At the r²SCAN+rVV10 level, KNdSiS₄ in P2₁ shows a ⟨V_Bader⟩(K) of 21.5 Å^3, a ⟨V_Bader⟩(Nd) of 18.9 Å^3, a ⟨V_Bader⟩(Si) of 5.4 Å^3 and a ⟨V_Bader⟩(S) of 32.3 Å^3.

According to r2SCAN, PtGaO₄ in I4₁md has a n(Pt 5d) per atom summed over filled states of 7.3, a DOS-weighted average of E − E_F over occupied Pt 5d states of -4.52 eV, a n(Ga 4s) per atom summed over filled states of 0.5, a DOS-weighted average of E − E_F over occupied Ga 4s states of -6.37 eV, a n(Ga 4p) per atom summed over filled states of 0.7 and a DOS-weighted average of E − E_F over occupied Ga 4p states of -4.52 eV.